Computed values

* cubic perovskite HfSnO3: GGA-PBEsol (remark: doubtful: two programs disagree under PBEsol) energy relative to the R3m structure 130.3 meV/atom
* hexagonal In2PdMg6 in P-62m, #189: MACE-MPA-0 (machine-learned potential) bulk modulus 40 GPa
* rhombohedral AlNiPSe in R3m, #160: LDA lowest optical phonon at the zone centre (negative if imaginary) 74.84 cm⁻¹
* tetragonal Cu4AgRh in P4/mmm, #123: GGA-PBEsol density of states within about 0.2 eV of the Fermi level 0.684 states/eV per atom, shear modulus (Hill average) 46.63 GPa, Young's modulus (Hill average) 128.2 GPa, elastic constant C11 220.5 GPa, elastic constant C12 131.3 GPa, elastic constant C13 163.1 GPa
* orthorhombic AlAgSSe in I212121, #24: GGA-PBEsol lowest optical phonon at the zone centre (negative if imaginary) 12.78 cm⁻¹, mean electronic relative permittivity 6.746, mean lattice thermal conductivity at 300 K 0.757 W/(m K), mean lattice thermal conductivity at 300 K with a single isotope of each element 0.759 W/(m K), long-wavelength refractive index (mean over directions) 2.597
* orthorhombic Ag2BaSiSe4 in I222, #23: GGA-PBEsol computed band gap 0.24 eV; vs experimental value: Ag2BaSiSe4 (tetragonal, I-42m): band gap 1.83 eV
* rhombohedral Ga5P4Sb in R3m, #160, at 3 GPa: HSE computed smallest direct gap 0.694 eV
* rhombohedral ZnBaS2 in R-3m, #166: PET-OMat-S (machine-learned potential) formation energy -1.29 eV/atom